Calculated properties

We ran r2SCAN with the gap of HSE06, with independent particles on LaAgSe2 (space group P21/c) and found that its 248 nm k value of the film is 1.71 and its n_film(248 nm) is 2.57.